Simulation summary

We ran RPBE//r2SCAN+rVV10 on the ligand transfer F* + GeCl4 → Cl* + GeFCl3, which hands Cl to a top In atom (originally bonded to 6 F) on InF3(01-12) surface (1.17 nm² surface cell) (remark: not checked against measurements) and found that its energy of the most stable bound state found, relative to the separated reactants is 0.12 eV and its reaction energy from the deepest bound state found to the separated products is -0.24 eV.
When the ligand transfer F* + SiBr4 → Br* + SiFBr3, which hands Br to a top Hf atom (originally bonded to 6 F) on HfF4(100) surface (1.52 nm² surface cell) is calculated with ωB97M-V//r2SCAN+rVV10 (remark: not checked against measurements), the energy of the most stable bound state found, relative to the separated reactants is -0.93 eV.
We ran r2SCAN+rVV10 on the ligand transfer F* + Al(CH3)3 → CH3* + AlF(CH3)2, which hands CH3 to a top Ga atom (originally bonded to 3 F and 2 O) on fluorinated (010)-oriented beta-phase Ga2O3, fluorine areal density 11.6×10¹⁴ cm⁻² (1.37 nm² surface cell) (remark: not checked against measurements; the surface is metastable, as it has a lower form) and found that its energy of the most stable bound state found, relative to the separated reactants is -3.66 eV and its reaction energy from the deepest bound state found to the separated products is 2.54 eV.
We ran HSE06-D3(BJ)//r2SCAN+rVV10 on the ligand transfer F* + HCl → Cl* + HF, which hands Cl to a top Al atom (originally bonded to 6 F) on 6-coordinate surface site on α-AlF3(01-12) (1.92 nm² surface cell) (remark: not checked against measurements) and found that its energy of the most stable bound state found, relative to the separated reactants is -1.19 eV and its reaction energy from the deepest bound state found to the separated products is 1.44 eV.
When the ligand transfer F* + Al(CH3)2(OCH3) → OCH3* + AlF(CH3)2, which hands OCH3 to a top Zr atom (originally bonded to 6 F) on (100)-oriented β-ZrF4 surface (1.54 nm² surface cell) is calculated with ωB97M-V//r2SCAN+rVV10 (remark: not checked against measurements), the energy of the most stable bound state found, relative to the separated reactants is -2.70 eV and the reaction energy from the deepest bound state found to the separated products is 2.05 eV.